compound, method, result
a (11-23) grain boundary in Ru with B in hole 1, r2SCAN meta-GGA, segregation energy per defect -2.26 eV; GB energy 0.557 J m⁻²; volume expansion per unit boundary area 0.447 angstrom; specific resistance 0.6893 fΩ m²
Σ7(123) copper grain boundary with co-segregated interstitial sulfur (site 1) and interstitial carbon (site 2), PET-MAD (a learned potential), segregation energy per defect -0.658 eV; GB energy 0.0414 J m⁻²; volume expansion per unit boundary area 1.08 angstrom
Σ9(114) copper grain boundary in a 2-fold cell with carbon in interstices 1 and 3 and the host atom removed from the spacious site, PET-MAD (a learned potential), segregation energy per defect -0.24 eV; GB energy 0.823 J m⁻²; volume expansion per unit boundary area 0.551 angstrom
Σ3(111) grain boundary in W with its roomy atom taken out and its tight atom taken out, r2SCAN meta-GGA, segregation energy per defect -3.42 eV; GB energy 2.70 J m⁻²; volume expansion per unit boundary area 0.325 angstrom; specific resistance 1.275 fΩ m²
a (10-12) grain boundary in Ru with C in hole 2 and S for its tight atom, r2SCAN meta-GGA, segregation energy per defect -1.13 eV; volume expansion per unit boundary area 1.00 angstrom; specific resistance 0.7349 fΩ m²
"Σ9(221) Cu GB co-doped with C at interstitial positions 1 and 3 and with O and S replacing Cu at the loose and tight sites, respectively", r2SCAN meta-GGA, segregation energy per defect -0.636 eV; GB energy -1.26 J m⁻²; volume expansion per unit boundary area 2.32 angstrom; specific resistance 1.811 fΩ m²
(11-22) GB in Ru interstitially doped with C at positions 2 and 3, "LDA (Quantum ESPRESSO, on a learned potential's structure)", segregation energy per defect -1.01 eV; GB energy -0.502 J m⁻²
(20-23) GB in Ru interstitially doped with O at positions 1 and 3, "LDA (VASP, on a learned potential's structure)", segregation energy per defect -1.67 eV
a Σ5(310) grain boundary in Mo with S in hole 1 and C in hole 2, PET-MAD (a learned potential), segregation energy per defect -2.13 eV; volume expansion per unit boundary area 1.05 angstrom
Σ9(221) cobalt grain boundary containing an interstitial nitrogen impurity at position 1, r2SCAN (VASP), segregation energy per defect -0.682 eV
second variant of the (11-23) grain boundary in ruthenium with sulfur occupying interstice 1, PET-MAD (a learned potential), segregation energy per defect -2.25 eV; volume expansion per unit boundary area 0.570 angstrom
a Σ3(111) grain boundary in Ir with O in hole 2, PET-MAD (a learned potential), segregation energy per defect -1.57 eV; GB energy -3.87 J m⁻²; volume expansion per unit boundary area 1.24 angstrom
Σ = 13 (510) tungsten grain boundary with Si inserted in cavity 1 and a second Si in place of the tightly packed W atom, PET-MAD (a learned potential), segregation energy per defect -1.41 eV; volume expansion per unit boundary area 1.05 angstrom
Σ17(223) grain boundary in Cu with vacancies at both the loose site and the tight site, PET-MAD (a learned potential), segregation energy per defect -1.18 eV; volume expansion per unit boundary area 0.102 angstrom
Rh Σ19(331) GB with P_Rh at the tight site, PET-MAD (a learned potential), segregation energy per defect -0.633 eV; volume expansion per unit boundary area 1.08 angstrom
O-doped Mo Σ3(112) GB (substitution at the compact site), PET-MAD (a learned potential), segregation energy per defect -2.14 eV; GB energy -2.22 J m⁻²; volume expansion per unit boundary area 0.487 angstrom
"Σ3(111) Cu grain boundary doped with O at interstitial position 3, with one vacancy on the large-volume Cu site and one on the small-volume Cu site (3-fold cell)", "r2SCAN (our DFT code, relaxing)", segregation energy per defect -0.548 eV; GB energy 0.681 J m⁻²; volume expansion per unit boundary area 1.45 angstrom; specific resistance 1.893 fΩ m²
Σ9(114) molybdenum grain boundary containing an interstitial boron impurity at position 1, PET-MAD (a learned potential), segregation energy per defect -2.98 eV; GB energy -0.413 J m⁻²; volume expansion per unit boundary area 0.418 angstrom
"C-segregated Σ3(111) Mo GB (3-fold cell, interstitial site 1)", PET-MAD (a learned potential), segregation energy per defect -1.57 eV; GB energy 1.31 J m⁻²; volume expansion per unit boundary area 0.272 angstrom
Σ11(332) copper grain boundary containing an interstitial phosphorus impurity at site 1, "LDA (Quantum ESPRESSO, on a learned potential's structure)", segregation energy per defect -0.228 eV; GB energy 0.778 J m⁻²
W Σ5(310) GB with interstitial Si (site 2) and interstitial C (site 3) in a 3× supercell, r2SCAN meta-GGA, segregation energy per defect -1.28 eV; GB energy 1.52 J m⁻²; volume expansion per unit boundary area 0.632 angstrom; specific resistance 1.486 fΩ m²
Σ5(210) Cu GB co-doped with O (interstitial position 1) and S (compact substitutional position), PET-MAD (a learned potential), segregation energy per defect -0.578 eV; GB energy -0.325 J m⁻²; volume expansion per unit boundary area 1.74 angstrom
Ir Σ11(113) grain boundary with H at interstitial sites 1 and 2 and Si substituted at the tight site, "r2SCAN (VASP, on a learned potential's structure, coarse mesh)", segregation energy per defect -0.327 eV; GB energy -0.649 J m⁻²
"Σ5 twist (100) grain boundary in Co, second form, with S in hole 1 and B in hole 2", PET-OMATPES (a learned potential), segregation energy per defect -2.48 eV; GB energy -0.954 J m⁻²; volume expansion per unit boundary area 0.646 angstrom
Σ5(310) GB in W with B substituted at the compressed site, PET-MAD (a learned potential), segregation energy per defect -2.08 eV; GB energy 0.0493 J m⁻²; volume expansion per unit boundary area 0.470 angstrom
Σ17(334) grain boundary in W with Cl in hole 1 and Cl in hole 3 and its tight atom taken out, "r2SCAN (VASP, on a learned potential's structure, coarse mesh)", segregation energy per defect -2.97 eV; GB energy -0.236 J m⁻²
a Σ17(410) grain boundary in Cu with S for its tight atom, PET-MAD (a learned potential), segregation energy per defect -0.749 eV; GB energy 0.501 J m⁻²; volume expansion per unit boundary area 0.775 angstrom
"a Σ17(334) grain boundary in Mo with its roomy atom taken out and its tight atom taken out, in a 2-fold cell", PET-MAD (a learned potential), segregation energy per defect -1.04 eV; volume expansion per unit boundary area 0.312 angstrom
Σ11(113) copper grain boundary with oxygen occupying interstice 1 and carbon replacing the host atom at the spacious site, r2SCAN meta-GGA, segregation energy per defect -0.983 eV; GB energy -2.62 J m⁻²; volume expansion per unit boundary area 2.23 angstrom; specific resistance 1.054 fΩ m²
"Ir Σ11(113) GB + S_Ir (loose site, 3× cell)", "LDA (Quantum ESPRESSO, on a learned potential's structure)", segregation energy per defect -0.42 eV
a Σ11(113) grain boundary in Co with H in hole 1, "r2SCAN (our DFT code, relaxing)", segregation energy per defect -0.108 eV; GB energy 0.386 J m⁻²; volume expansion per unit boundary area 0.161 angstrom; specific resistance 0.4935 fΩ m²
a (11-24) grain boundary in Ru with its tight atom taken out, "r2SCAN (our DFT code, on a learned potential's structure, coarse mesh)", segregation energy per defect -2.19 eV; GB energy 2.36 J m⁻²